Relaxed structures from a DFT study of a C dangling bond (backed by three Si) near the interface of SiO2 on the polar faces of 4H-SiC

They can include metastable forms and reference structures, such as a clean host or a free molecule. Learned potentials proposed many of the starting structures, and made any amorphous part.

A reaction's end (C91H8O63Si120), relaxed in r2SCAN:
282
Lattice="11.0972 0 0 -0.4268 11.089 0 -0.8096 0.6209 25.9901" pbc="T T T"
C 4.067 4.634 0.504
C 4.915 1.631 0.642
H 8.468 5.41 0.566
C 9.191 6.265 0.629
C 3.157 7.621 0.623
C 7.946 1.045 0.746
C 0.965 5.288 0.722
C 6.149 6.864 0.698
C 8.262 9.092 0.691
C 10.853 0.111 0.756
C 1.88 2.383 0.76
C 10.015 3.015 0.808
C 7.017 3.872 0.798
C 0.173 8.284 0.811
C 5.29 9.815 0.783
C 2.305 10.557 0.753
Si 3.626 2.901 1.228
Si 2.76 5.845 1.169
Si 6.576 2.205 1.321
Si 5.773 5.094 1.283
Si 7.814 7.418 1.318
Si 4.864 8.079 1.33
Si 1.888 8.817 1.343
Si 7.009 10.349 1.277
Si 1.458 0.662 1.378
Si 0.604 3.571 1.395
Si -0.22 6.571 1.429
Si 9.98 9.508 1.373
Si 4.022 11.044 1.357
Si 9.628 1.321 1.502
Si 8.628 4.003 1.481
C 2.745 5.838 3.126
C 6.582 2.128 3.242
C 3.618 2.894 3.162
C 5.715 5.115 3.202
C 7.877 7.315 3.203
C 4.869 8.068 3.215
C 1.898 8.8 3.231
C 7.024 10.306 3.197
C 4.024 11.03 3.24
C 1.463 0.664 3.259
C 9.597 1.375 3.338
C 0.619 3.601 3.268
C 8.751 4.352 3.276
C -0.233 6.56 3.276
C 9.994 9.519 3.255
Si 5.31 3.382 3.84
Si 2.344 4.12 3.823
Si 7.424 5.591 3.838
Si 4.443 6.336 3.826
Si 1.493 7.066 3.846
Si 6.582 8.566 3.831
Si 6.158 0.422 3.868
Si 3.181 1.176 3.856
Si 0.206 1.887 3.925
Si 8.28 2.602 3.909
Si 10.455 4.835 3.899
Si 9.577 7.801 3.879
Si 3.6 9.303 3.865
Si 0.614 10.023 3.88
Si 8.717 10.74 3.904
C 5.309 3.376 5.746
C 2.34 4.121 5.737
C 7.441 5.593 5.736
C 4.446 6.341 5.733
C 1.486 7.068 5.744
C 6.587 8.557 5.733
C 6.163 0.407 5.762
C 3.18 1.169 5.761
C 0.197 1.892 5.799
C 8.292 2.626 5.781
C 10.443 4.845 5.774
C 9.58 7.801 5.763
C 3.602 9.299 5.761
C 0.616 10.025 5.775
C 8.718 10.748 5.784
Si 1.479 0.664 6.407
Si 9.576 1.388 6.394
Si 6.576 2.131 6.384
Si 3.61 2.888 6.389
Si 0.639 3.624 6.387
Si 8.724 4.36 6.374
Si 5.725 5.107 6.359
Si 2.758 5.84 6.385
Si -0.22 6.575 6.375
Si 7.861 7.322 6.362
Si 4.879 8.062 6.373
Si 1.903 8.793 6.39
Si 10.006 9.526 6.401
Si 7.009 10.27 6.4
Si 4.031 11.02 6.396
C 5.725 5.11 8.245
C 7.86 7.33 8.239
C 1.476 0.667 8.297
C 9.574 1.388 8.264
C 6.578 2.124 8.267
C 3.61 2.884 8.29
C 0.641 3.626 8.265
C 8.727 4.356 8.252
C 2.755 5.84 8.284
C -0.216 6.58 8.251
C 4.884 8.062 8.27
C 1.903 8.794 8.282
C 10.008 9.532 8.286
C 7.011 10.276 8.292
C 4.03 11.018 8.293
Si 6.989 3.857 8.844
Si 9.159 6.112 8.834
Si 7.87 0.915 8.923
Si 4.879 1.65 8.946
Si 1.907 2.399 8.932
Si 10.036 3.105 8.858
Si 4.031 4.607 8.922
Si 1.05 5.345 8.918
Si 6.161 6.829 8.894
Si 3.186 7.564 8.922
Si 0.195 8.299 8.909
Si 8.294 9.043 8.91
Si 5.305 9.782 8.928
Si 2.328 10.52 8.923
Si -0.667 11.263 8.915
C 10.048 3.095 10.72
C 6.982 3.848 10.696
C 9.159 6.119 10.684
C 7.875 0.921 10.833
C 1.905 2.409 10.838
C 4.035 4.609 10.831
C 1.048 5.342 10.828
C 6.164 6.829 10.792
C 3.19 7.567 10.829
C 0.191 8.294 10.8
C 8.293 9.043 10.805
C 5.307 9.783 10.833
C 2.324 10.523 10.811
C -0.671 11.273 10.807
C 4.877 1.65 10.875
Si 8.729 4.354 11.115
Si 1.469 0.674 11.42
Si 5.768 5.092 11.4
Si -0.261 6.561 11.41
Si 7.879 7.298 11.401
Si 1.894 8.798 11.431
Si 10.011 9.541 11.409
Si 9.584 1.425 11.463
Si 6.603 2.163 11.461
Si 3.598 2.901 11.509
Si 0.601 3.621 11.467
Si 2.761 5.843 11.466
Si 4.899 8.059 11.473
Si 7.018 10.278 11.45
Si 4.019 10.997 11.488
C 8.736 4.339 12.839
C 1.474 0.677 13.277
C 5.812 5.08 13.281
C -0.288 6.534 13.313
C 7.898 7.271 13.299
C 1.875 8.796 13.306
C 10.014 9.558 13.279
C 7.019 10.278 13.338
C 9.582 1.452 13.442
C 6.617 2.176 13.395
C 0.563 3.626 13.422
C 2.78 5.859 13.373
C 4.917 8.054 13.417
C 4.018 10.98 13.41
C 3.581 2.921 13.473
Si 7.633 5.438 13.814
Si 8.353 2.879 13.897
Si 10.192 4.793 13.868
Si 4.552 6.299 13.937
Si 1.418 7.073 13.912
Si 9.593 7.815 13.865
Si 0.616 10.045 13.9
Si 8.727 10.778 13.943
Si 6.168 0.426 13.974
Si 3.162 1.147 13.972
Si 0.224 1.874 14.004
Si 5.346 3.412 13.975
Si 6.659 8.527 13.978
Si 3.554 9.216 14.045
Si 2.245 4.195 14.057
C 8.716 4.407 15.165
H 1.257 7.147 15.359
O 9.534 7.95 15.497
O 0.67 10.215 15.547
O 6.063 0.424 15.591
O 2.959 1.029 15.604
O 5.511 3.625 15.608
O 4.79 6.165 15.567
O 6.985 8.568 15.613
O 8.732 10.524 15.577
O 0.43 1.664 15.666
O 1.994 4.479 15.676
O 3.326 8.943 15.663
Si 8.483 9.014 16.147
Si 1.533 0.549 16.232
H 8.695 4.447 16.25
Si 5.187 4.915 16.534
H 10.407 1.756 17.102
Si 2.4 5.132 17.113
O 2.442 6.749 17.108
Si 3.08 8.245 17.123
Si 6.225 0.747 17.151
O 7.455 1.78 17.317
O 3.882 4.57 17.424
O 4.889 1.465 17.736
O 6.28 5.285 17.662
O 8.751 8.971 17.715
O 4.543 8.177 17.793
O 1.229 11.513 17.832
O 6.075 10.408 17.883
O 10.02 1.533 17.961
O 2.092 9.11 18.074
O 1.505 4.58 18.343
Si 8.61 2.159 18.384
O 8.726 3.783 18.504
Si 5.575 9.065 18.649
O 8.954 6.491 18.7
Si 8.391 7.995 18.949
Si 1.478 10.333 18.942
Si 4.564 2.216 19.139
O 6.779 8.067 19.059
O 3 2.592 19.274
Si 5.891 5.041 19.259
O 5.495 3.485 19.415
Si 8.711 5.081 19.477
O 0.056 10.029 19.637
Si 1.896 3.696 19.661
H 4.842 5.937 19.735
O 8.163 1.469 19.78
O 4.842 9.545 19.993
O 7.239 5.23 20.138
O 0.542 2.99 20.205
O 2.5 10.678 20.172
O 4.983 1.156 20.276
O 9.048 8.597 20.284
O 9.817 4.87 20.628
Si 4.054 10.768 20.67
Si -1.003 9.706 20.813
O 2.464 4.634 20.884
Si 8.672 1.181 21.281
Si -0.502 3.611 21.293
O 9.256 10.998 21.313
O 9.53 2.489 21.735
O 1.125 6.721 21.712
O -0.204 9.038 22.057
O 7.351 0.946 22.21
Si 1.685 5.259 22.17
O 4.506 10.689 22.223
O 0.423 4.246 22.486
Si 0.244 7.643 22.711
O 10.036 6.751 23.115
Si 5.615 11.543 23.061
O 2.538 5.533 23.515
O 5.229 1.591 23.835
O 1.146 7.908 24.035
O 4.075 3.701 24.194
O 8.791 4.545 24.182
O 9.761 2.096 24.328
O 5.075 6.011 24.289
O 3.938 8.215 24.273
O 6.681 8.255 24.302
O 2.353 10.115 24.326
O 8.692 10.423 24.322
O 6.137 10.651 24.289
O -0.017 11.283 24.325
O 2.626 1.58 24.362
Si 9.645 5.927 24.434
Si 3.696 5.179 24.608
Si 4.074 2.218 24.748
Si 5.312 7.521 24.818
Si 2.435 8.564 24.763
Si 7.308 9.701 24.826
Si 1.485 11.329 24.898
Si 9.616 11.673 24.877
Si 8.756 3.154 25.062
O 8.751 7.042 25.249
O 7.475 2.086 25.337
O -0.078 5.638 25.284
H 0.986 3.018 25.655
H -0.649 8.864 25.706
H 4.454 10.449 25.68

A reaction's end (C91H8O63Si120), relaxed in r2SCAN:
282
Lattice="11.0972 0 0 -0.4268 11.089 0 -0.8096 0.6209 25.9901" pbc="T T T"
H 5.875 1.575 0.283
C 4.785 1.554 0.487
C 4.081 4.632 0.487
C 3.173 7.62 0.619
C 7.981 1.042 0.749
C 1.897 2.379 0.749
C 0.98 5.301 0.721
C 6.163 6.854 0.689
C 8.264 9.038 0.699
C 2.293 10.542 0.723
C 10.852 0.107 0.756
C 10.02 3.053 0.785
C 7.059 3.925 0.774
C 9.191 6.082 0.806
C 0.176 8.283 0.796
C 5.308 9.808 0.777
Si 3.633 2.925 1.207
Si 2.766 5.847 1.161
Si 5.787 5.1 1.273
Si 7.853 7.321 1.343
Si 4.886 8.069 1.324
Si 1.886 8.803 1.328
Si 7.03 10.325 1.29
Si 4.002 10.991 1.327
Si 1.46 0.657 1.365
Si 0.61 3.58 1.377
Si 8.717 4.333 1.36
Si -0.222 6.581 1.433
Si 9.979 9.496 1.37
Si 9.666 1.368 1.498
Si 6.868 2.348 1.474
C 3.642 2.895 3.14
C 2.761 5.843 3.119
C 1.477 0.667 3.248
C 5.731 5.122 3.198
C 7.882 7.319 3.23
C 4.885 8.072 3.211
C 1.911 8.805 3.22
C 7.04 10.31 3.199
C 4.038 11.038 3.212
C 9.615 1.39 3.334
C 6.605 2.144 3.273
C 0.633 3.609 3.258
C 8.764 4.366 3.267
C -0.211 6.574 3.287
C 10.004 9.521 3.254
Si 3.193 1.179 3.841
Si 5.317 3.405 3.843
Si 2.354 4.126 3.811
Si 4.458 6.341 3.822
Si 1.506 7.071 3.845
Si 6.598 8.565 3.836
Si 6.174 0.417 3.859
Si 0.225 1.898 3.919
Si 8.336 2.651 3.913
Si 10.46 4.848 3.894
Si 7.449 5.591 3.851
Si 9.588 7.803 3.885
Si 3.612 9.305 3.853
Si 0.625 10.025 3.872
Si 8.735 10.751 3.9
C 3.193 1.175 5.749
C 5.32 3.383 5.744
C 2.356 4.125 5.727
C 7.451 5.597 5.748
C 4.46 6.348 5.731
C 1.503 7.075 5.744
C 6.597 8.565 5.737
C 6.174 0.416 5.752
C 0.211 1.899 5.794
C 8.309 2.635 5.783
C 10.458 4.852 5.775
C 9.592 7.808 5.769
C 3.614 9.307 5.751
C 0.629 10.031 5.769
C 8.731 10.757 5.78
Si 1.491 0.67 6.401
Si 9.591 1.395 6.393
Si 6.592 2.139 6.379
Si 3.622 2.894 6.385
Si 0.652 3.631 6.383
Si 8.74 4.369 6.379
Si 5.738 5.116 6.362
Si 2.771 5.846 6.381
Si -0.206 6.581 6.374
Si 7.873 7.328 6.365
Si 4.891 8.069 6.371
Si 1.915 8.8 6.387
Si 10.018 9.532 6.399
Si 7.021 10.277 6.397
Si 4.042 11.027 6.389
C 5.734 5.115 8.247
C 7.869 7.337 8.242
C 1.488 0.673 8.292
C 9.586 1.395 8.264
C 6.588 2.13 8.262
C 3.621 2.888 8.286
C 0.653 3.631 8.262
C 8.739 4.362 8.255
C 2.765 5.845 8.282
C -0.205 6.587 8.251
C 4.893 8.069 8.268
C 1.914 8.801 8.28
C 10.019 9.539 8.285
C 7.021 10.284 8.289
C 4.041 11.024 8.287
Si 7 3.863 8.844
Si 9.17 6.119 8.835
Si 7.881 0.922 8.921
Si 4.889 1.655 8.943
Si 1.918 2.404 8.929
Si 10.047 3.111 8.858
Si 4.04 4.612 8.922
Si 1.06 5.351 8.916
Si 6.171 6.836 8.894
Si 3.195 7.569 8.92
Si 0.205 8.305 8.907
Si 8.303 9.05 8.909
Si 5.315 9.788 8.926
Si 2.338 10.526 8.92
Si -0.656 11.269 8.914
C 10.056 3.1 10.72
C 6.99 3.853 10.696
C 9.167 6.125 10.685
C 7.883 0.927 10.832
C 1.913 2.413 10.837
C 4.043 4.614 10.831
C 1.057 5.347 10.828
C 6.171 6.834 10.793
C 3.198 7.572 10.828
C 0.199 8.3 10.798
C 8.301 9.05 10.805
C 5.314 9.789 10.832
C 2.332 10.528 10.809
C -0.662 11.279 10.806
C 4.885 1.655 10.873
Si 8.737 4.359 11.115
Si 1.478 0.679 11.42
Si 5.776 5.097 11.401
Si -0.253 6.566 11.409
Si 7.886 7.304 11.401
Si 1.901 8.804 11.428
Si 10.018 9.547 11.408
Si 9.592 1.43 11.462
Si 6.611 2.168 11.46
Si 3.606 2.905 11.509
Si 0.609 3.626 11.466
Si 2.769 5.848 11.465
Si 4.906 8.065 11.473
Si 7.025 10.284 11.451
Si 4.026 11.002 11.488
C 8.742 4.343 12.84
C 1.48 0.682 13.278
C 5.818 5.085 13.283
C -0.282 6.539 13.312
C 7.904 7.276 13.299
C 1.881 8.801 13.303
C 10.019 9.563 13.278
C 7.023 10.284 13.341
C 9.587 1.457 13.442
C 6.623 2.181 13.395
C 0.568 3.63 13.421
C 2.786 5.863 13.373
C 4.922 8.059 13.419
C 4.022 10.985 13.41
C 3.586 2.925 13.473
Si 7.639 5.443 13.815
Si 8.359 2.884 13.897
Si 10.198 4.798 13.867
Si 4.557 6.302 13.938
Si 1.424 7.078 13.91
Si 9.599 7.82 13.864
Si 0.621 10.05 13.899
Si 8.732 10.783 13.944
Si 6.171 0.433 13.977
Si 3.166 1.151 13.975
Si 0.228 1.879 14.006
Si 5.351 3.416 13.976
Si 6.665 8.532 13.979
Si 3.558 9.22 14.044
Si 2.249 4.199 14.057
C 8.722 4.412 15.165
H 1.262 7.153 15.357
O 9.54 7.955 15.496
O 0.673 10.218 15.547
O 6.051 0.443 15.593
O 2.96 1.033 15.608
O 5.51 3.625 15.61
O 4.791 6.165 15.569
O 6.99 8.571 15.613
O 8.736 10.528 15.578
O 0.429 1.665 15.669
O 1.993 4.481 15.675
O 3.321 8.946 15.661
Si 8.488 9.017 16.148
Si 1.533 0.551 16.235
H 8.702 4.452 16.251
Si 5.184 4.914 16.537
H 10.392 1.747 17.12
Si 2.395 5.131 17.114
O 2.437 6.748 17.108
Si 3.072 8.245 17.119
Si 6.215 0.753 17.156
O 7.439 1.793 17.324
O 3.877 4.567 17.426
O 6.274 5.28 17.668
O 8.756 8.969 17.716
O 4.877 1.454 17.764
O 4.539 8.175 17.782
O 1.221 11.51 17.836
O 6.08 10.408 17.868
O 10 1.524 17.977
O 2.082 9.106 18.072
O 1.496 4.582 18.343
Si 8.593 2.162 18.397
O 8.722 3.783 18.521
Si 5.574 9.065 18.63
O 8.95 6.489 18.706
Si 8.386 7.993 18.947
Si 1.464 10.326 18.945
O 6.773 8.065 19.044
Si 4.551 2.217 19.162
O 2.99 2.609 19.302
Si 5.881 5.038 19.265
O 5.491 3.481 19.427
Si 8.701 5.084 19.491
O 0.046 10.024 19.647
Si 1.878 3.712 19.673
H 4.828 5.932 19.736
O 8.131 1.473 19.79
O 4.836 9.55 19.968
O 7.227 5.236 20.144
O 0.525 3.003 20.217
O 2.489 10.665 20.175
O 4.955 1.159 20.309
O 9.032 8.597 20.286
O 9.8 4.877 20.651
Si 4.044 10.755 20.668
Si 10.074 9.707 20.819
O 2.428 4.669 20.892
Si 8.648 1.182 21.288
Si -0.521 3.614 21.311
O 9.231 11.001 21.309
O 9.51 2.487 21.738
O 1.035 6.724 21.739
O -0.244 9.049 22.078
O 7.327 0.941 22.223
Si 1.642 5.281 22.182
O 4.51 10.636 22.215
O 0.407 4.242 22.507
Si 0.181 7.657 22.753
Si 5.591 11.516 23.058
O 9.96 6.807 23.198
O 2.514 5.587 23.513
O 5.137 1.562 23.783
O 1.128 7.936 24.045
O 3.967 3.692 24.115
O 8.84 4.47 24.099
O 2.464 1.545 24.204
O 9.762 2.045 24.323
O 5.076 5.977 24.273
O 3.938 8.174 24.268
O 6.664 8.255 24.268
O 2.391 10.11 24.326
O 8.65 10.401 24.319
O 6.11 10.667 24.318
O -0.066 11.154 24.325
Si 9.589 5.889 24.47
Si 3.896 2.184 24.567
Si 3.677 5.184 24.582
Si 5.324 7.488 24.811
Si 2.444 8.55 24.758
Si 7.276 9.682 24.835
Si 1.438 11.276 24.861
Si 9.593 11.628 24.88
Si 8.783 3.139 25.051
O 7.464 2.096 25.343
O -0.091 5.67 25.282
O 8.566 6.796 25.351
H 0.993 3.016 25.644
H -0.657 8.853 25.691
H 4.48 10.432 25.675

A reaction's end (C91H8O63Si120), relaxed in r2SCAN:
282
Lattice="11.0972 0 0 -0.4268 11.089 0 -0.8096 0.6209 25.9901" pbc="T T T"
C 3.837 4.538 0.321
H 4.929 4.503 0.515
C 4.93 1.654 0.626
C 3.178 7.616 0.625
C 7.952 1.042 0.739
C 0.969 5.29 0.732
C 6.182 6.873 0.72
C 8.282 9.039 0.699
C 10.839 0.102 0.762
C 1.839 2.34 0.758
C 10.013 3.044 0.787
C 7.071 3.894 0.797
C 9.195 6.071 0.821
C 0.192 8.284 0.807
C 5.308 9.812 0.782
C 2.32 10.554 0.759
Si 3.564 2.838 1.201
Si 2.738 5.857 1.163
Si 6.61 2.23 1.327
Si 4.88 8.086 1.342
Si 1.904 8.815 1.345
Si 7.034 10.332 1.275
Si 1.44 0.634 1.382
Si 0.593 3.566 1.387
Si 8.729 4.305 1.37
Si -0.219 6.58 1.443
Si 7.898 7.349 1.361
Si 9.99 9.497 1.376
Si 4.042 11.05 1.351
Si 9.626 1.362 1.495
Si 6.139 5.208 1.467
C 3.629 2.903 3.138
C 2.774 5.837 3.119
C 6.604 2.141 3.237
C 7.897 7.321 3.246
C 4.89 8.075 3.223
C 1.918 8.803 3.234
C 7.043 10.308 3.196
C 4.045 11.039 3.235
C 1.475 0.662 3.262
C 9.61 1.386 3.333
C 0.632 3.605 3.266
C 8.771 4.359 3.276
C 5.752 5.131 3.255
C -0.202 6.569 3.297
C 10.012 9.52 3.261
Si 3.194 1.178 3.85
Si 5.327 3.373 3.837
Si 2.353 4.121 3.817
Si 4.457 6.354 3.838
Si 6.606 8.573 3.845
Si 6.182 0.431 3.862
Si 0.218 1.892 3.922
Si 8.309 2.636 3.89
Si 10.465 4.839 3.904
Si 7.495 5.596 3.9
Si 1.513 7.07 3.853
Si 9.604 7.806 3.898
Si 3.617 9.313 3.866
Si 0.63 10.023 3.885
Si 8.736 10.751 3.901
C 5.322 3.38 5.742
C 2.357 4.125 5.733
C 4.463 6.346 5.739
C 6.602 8.563 5.744
C 6.18 0.414 5.759
C 3.195 1.174 5.756
C 0.211 1.896 5.798
C 8.308 2.631 5.776
C 10.461 4.849 5.783
C 7.462 5.597 5.774
C 1.508 7.072 5.75
C 9.599 7.807 5.78
C 3.619 9.305 5.762
C 0.633 10.028 5.779
C 8.735 10.753 5.784
Si 1.492 0.668 6.406
Si 9.589 1.395 6.392
Si 6.597 2.136 6.38
Si 3.624 2.892 6.388
Si 0.654 3.627 6.388
Si 8.747 4.356 6.387
Si 5.739 5.11 6.368
Si 2.773 5.842 6.39
Si -0.201 6.577 6.382
Si 7.88 7.332 6.38
Si 4.895 8.069 6.38
Si 1.919 8.798 6.394
Si 10.022 9.533 6.407
Si 7.025 10.278 6.403
Si 4.048 11.027 6.394
C 1.489 0.671 8.297
C 9.587 1.392 8.265
C 6.59 2.128 8.266
C 3.623 2.886 8.289
C 0.655 3.627 8.267
C 8.742 4.357 8.262
C 5.736 5.112 8.251
C 2.768 5.842 8.287
C -0.202 6.584 8.257
C 7.873 7.335 8.252
C 4.896 8.066 8.274
C 1.917 8.797 8.285
C 10.021 9.537 8.291
C 7.024 10.281 8.295
C 4.043 11.022 8.292
Si 7.002 3.858 8.849
Si 9.173 6.115 8.841
Si 7.883 0.919 8.925
Si 4.892 1.653 8.946
Si 1.92 2.401 8.932
Si 10.049 3.106 8.862
Si 4.043 4.608 8.926
Si 1.062 5.347 8.921
Si 6.173 6.832 8.9
Si 3.197 7.567 8.925
Si 0.207 8.303 8.912
Si 8.306 9.049 8.917
Si 5.318 9.786 8.931
Si 2.34 10.524 8.923
Si -0.655 11.268 8.917
C 10.057 3.095 10.723
C 6.991 3.849 10.7
C 9.169 6.12 10.69
C 7.884 0.924 10.837
C 1.915 2.409 10.838
C 4.045 4.61 10.833
C 1.058 5.344 10.83
C 6.173 6.831 10.798
C 3.2 7.57 10.83
C 0.2 8.297 10.803
C 8.302 9.046 10.811
C 5.316 9.785 10.836
C 2.333 10.525 10.812
C -0.661 11.275 10.81
C 4.887 1.651 10.876
Si 8.738 4.355 11.118
Si 1.479 0.676 11.422
Si 5.777 5.093 11.405
Si -0.251 6.562 11.413
Si 7.888 7.3 11.406
Si 1.903 8.8 11.432
Si 10.02 9.544 11.413
Si 9.593 1.426 11.466
Si 6.612 2.164 11.465
Si 3.608 2.9 11.508
Si 0.609 3.621 11.466
Si 2.771 5.846 11.462
Si 4.907 8.061 11.477
Si 7.026 10.28 11.455
Si 4.027 10.998 11.49
C 8.742 4.338 12.843
C 1.48 0.677 13.279
C 5.819 5.081 13.287
C -0.282 6.534 13.316
C 7.905 7.271 13.304
C 1.882 8.797 13.306
C 10.02 9.559 13.283
C 7.024 10.28 13.344
C 9.588 1.452 13.445
C 6.622 2.176 13.401
C 0.568 3.624 13.415
C 2.787 5.86 13.365
C 4.922 8.055 13.421
C 4.021 10.979 13.412
C 3.587 2.919 13.47
Si 7.64 5.438 13.819
Si 8.359 2.879 13.901
Si 10.2 4.792 13.868
Si 4.555 6.298 13.937
Si 1.425 7.072 13.909
Si 9.6 7.816 13.87
Si 0.621 10.045 13.901
Si 8.732 10.778 13.948
Si 6.169 0.426 13.977
Si 3.166 1.147 13.976
Si 0.229 1.874 14.005
Si 5.349 3.412 13.979
Si 2.251 4.194 14.038
Si 6.664 8.527 13.982
Si 3.558 9.215 14.049
C 8.725 4.406 15.168
H 1.268 7.147 15.356
O 9.539 7.951 15.503
O 0.673 10.213 15.548
O 6.043 0.42 15.592
O 2.958 1.028 15.609
O 5.5 3.623 15.613
O 1.992 4.484 15.647
O 4.776 6.162 15.57
O 6.987 8.567 15.616
O 8.735 10.523 15.582
O 0.43 1.662 15.668
O 3.325 8.938 15.667
Si 1.531 0.547 16.236
Si 8.485 9.013 16.153
H 8.706 4.447 16.254
Si 5.165 4.911 16.538
H 10.384 1.748 17.101
Si 2.376 5.127 17.088
O 2.424 6.744 17.113
Si 3.068 8.239 17.126
Si 6.203 0.742 17.153
O 7.43 1.779 17.308
O 3.854 4.565 17.421
O 4.867 1.454 17.748
O 6.25 5.282 17.671
O 8.743 8.967 17.723
O 4.528 8.169 17.804
O 1.212 11.502 17.837
O 6.06 10.403 17.879
O 9.993 1.524 17.958
O 2.078 9.102 18.075
O 1.437 4.536 18.264
Si 8.582 2.151 18.379
O 8.693 3.774 18.501
O 8.921 6.48 18.691
Si 5.56 9.065 18.652
Si 1.46 10.32 18.948
Si 8.376 7.988 18.952
Si 4.524 2.212 19.143
O 6.765 8.072 19.067
O 2.955 2.581 19.254
Si 5.853 5.04 19.266
O 5.445 3.487 19.423
Si 8.673 5.074 19.47
Si 1.828 3.676 19.593
O 0.044 10.009 19.65
H 4.811 5.943 19.742
O 8.127 1.459 19.772
O 4.83 9.555 19.994
O 7.205 5.222 20.139
O 0.485 2.97 20.165
O 2.479 10.663 20.181
O 4.937 1.164 20.294
O 9.043 8.57 20.291
O 9.778 4.861 20.621
Si 4.032 10.766 20.68
O 2.376 4.682 20.767
Si 10.074 9.693 20.823
Si 8.64 1.165 21.272
Si -0.545 3.592 21.268
O 9.225 10.987 21.295
O 9.496 2.473 21.725
O 0.987 6.735 21.672
Si 1.601 5.282 22.059
O -0.249 9.057 22.098
O 7.328 0.922 22.207
O 4.488 10.676 22.232
O 0.398 4.232 22.442
Si 0.188 7.653 22.743
Si 5.609 11.51 23.073
O 9.974 6.803 23.211
O 2.534 5.563 23.341
O 5.235 1.558 23.861
O 1.178 7.891 24.013
O 4.03 3.669 24.096
O 8.847 4.469 24.103
O 9.768 2.045 24.32
O 5.015 5.975 24.305
O 3.966 8.209 24.304
O 6.689 8.208 24.302
O 2.372 10.106 24.331
O 8.699 10.377 24.329
O 6.147 10.608 24.287
O -0.013 11.234 24.34
O 2.616 1.565 24.365
Si 3.612 5.148 24.455
Si 9.603 5.88 24.479
Si 4.066 2.211 24.73
Si 5.327 7.474 24.831
Si 2.452 8.555 24.761
Si 7.316 9.653 24.832
Si 1.489 11.309 24.905
Si 9.618 11.634 24.885
Si 8.781 3.129 25.049
O 7.475 2.087 25.328
O -0.075 5.66 25.289
O 8.592 6.791 25.369
H 0.945 2.974 25.654
H -0.639 8.856 25.701
H 4.473 10.44 25.679
